Calculated properties

formula, symmetry, case, method, remark, result
ZrGeSi, F222, -, DFT (LDA), -, average DOS within approximately ±0.4 eV of the Fermi level 0.356 states/eV per atom
Si₅Ge₄Sn, R3m, "Sb dopant on a Ge site (SbGe) (next to 4 Si), x_Sb = 8.33%", DFT-PBEsol, -, average DOS within approximately ±0.4 eV of the Fermi level 0.184 states/eV per atom
MgSc₄CdAl₂, R3̄m, "neutral Sc on the Cd site (ScCd), 32-atom simulation cell", DFT-r2SCAN, -, average DOS within approximately ±0.4 eV of the Fermi level 0.787 states/eV per atom
CaTaFe4, F-43m, "Hf substituting for Ta, 1 in 4", DFT (LDA), -, average DOS within approximately ±0.4 eV of the Fermi level 0.980 states/eV per atom; spin polarization ratio near the Fermi energy -5.89 %; total spin moment m_s of the cell 20.53 μB; maximum local spin moment 1.482 μB
Heusler TiFe2Sn, Fm-3m, "Nb substituting for Ti, 12.5% Nb", DFT-PBEsol, -, average DOS within approximately ±0.4 eV of the Fermi level 0.450 states/eV per atom
HfZrTi₃N₅, Imm2, -, r2SCAN+rVV10, -, average DOS within approximately ±0.4 eV of the Fermi level 0.400 states/eV per atom
cubic perovskite potassium copper fluoride, -, -, revPBE+D3(BJ), -, average DOS within approximately ±0.4 eV of the Fermi level 0.330 states/eV per atom
Ge5C3, Pmm2, "P substituting for C (site 2 of 2), 8.33% P", DFT-PBEsol, -, average DOS within approximately ±0.4 eV of the Fermi level 0.134 states/eV per atom
In₂B₄N₃P₃, Cm, -, PBE+D4, -, average DOS within approximately ±0.4 eV of the Fermi level 0.172 states/eV per atom
TaNbC₂, Pmm2, -, DFT-PBE, -, average DOS within approximately ±0.4 eV of the Fermi level 0.737 states/eV per atom
LaNbInC, P6₃mc, -, revPBE, -, average DOS within approximately ±0.4 eV of the Fermi level 0.661 states/eV per atom
rhenium trioxide, P6₃22, "Nb dopant on a Re site (NbRe), 8.33% Nb-doped, under +1.5% (0001) epitaxial strain", DFT-r2SCAN, -, average DOS within approximately ±0.4 eV of the Fermi level 0.246 states/eV per atom
HfNbMo₂Co₄Si₄, Pm, -, DFT (LDA), "doubtful: the average over energy may be far from the value at the Fermi level itself, and can even change the other way", average DOS within approximately ±0.4 eV of the Fermi level 0.604 states/eV per atom
Mg₄Ag₃Au, Im3̄m, "Sn dopant on a Mg site (SnMg), 1-in-16 replacement", DFT-PBEsol, -, average DOS within approximately ±0.4 eV of the Fermi level 0.289 states/eV per atom
TiSi, Cmmm, "Zr substituting for Ti, 25% Zr", rev-vdW-DF2, -, average DOS within approximately ±0.4 eV of the Fermi level 0.558 states/eV per atom
Ti₂Te₂P, -, two-dimensional crystal, DFT-PBE, -, average DOS within approximately ±0.4 eV of the Fermi level 0.467 states/eV per atom
TiRhCoAl, P4mm, -, DFT-PBEsol, -, average DOS within approximately ±0.4 eV of the Fermi level 0.691 states/eV per atom
CoNi₃Si₄, Pm, -, DFT-PBEsol, -, average DOS within approximately ±0.4 eV of the Fermi level 0.288 states/eV per atom
TaMoS₂Se₂, P3m1, "Te dopant on a Se site (TeSe) (next to 3 Mo), 1-in-8 replacement", DFT-PBE, -, average DOS within approximately ±0.4 eV of the Fermi level 0.354 states/eV per atom
GeSiCSn, Cm, -, DFT-PBEsol, -, average DOS within approximately ±0.4 eV of the Fermi level 0.135 states/eV per atom
Ti5Si3, P63/mcm, "Ge substituting for Si, 16.7% Ge", DFT-PBEsol, -, average DOS within approximately ±0.4 eV of the Fermi level 0.697 states/eV per atom
Sr₃Ca, P6₃/mmc, -, DFT-PBEsol, doubtful, average DOS within approximately ±0.4 eV of the Fermi level 1.378 states/eV per atom
ReFeAs, P6̄2m, -, DFT (LDA), -, average DOS within approximately ±0.4 eV of the Fermi level 0.840 states/eV per atom; spin polarization ratio near the Fermi energy 2.24 %; maximum local spin moment 0.292 μB
bcc niobium, -, -, optB88-vdW, doubtful, average DOS within approximately ±0.4 eV of the Fermi level 1.412 states/eV per atom